First-principles data

Formula	System	Method	Remark	Result
wz-GaN:Mg,Hf with 16.7% Mg and 16.7% Hf as percentages of all cation sites	(0001) film at 0% biaxial strain, one quasi-random Ga32Mg8Hf8N48 cell, single domain	r2SCAN+rVV10	not checked against measurements	piezoelectric stress coefficient e33 1.66 C/m²; piezoelectric stress coefficient e31 -0.51 C/m²; piezoelectric stress coefficient e15 -0.28 C/m²; e31,f -1.25 C/m²
ZrO₂ (polar orthorhombic, No. 29) doped with V on 3.12% of cation sites and N on 1.56% of anion sites	stress-free, one quasi-random Zr31VO63N cell, single domain, axis 1 the long one and 3 along the polarization as counted from fluorite	r2SCAN+rVV10	not checked against measurements; functionals disagree widely	piezoelectric stress coefficient e33 -1.74 C/m²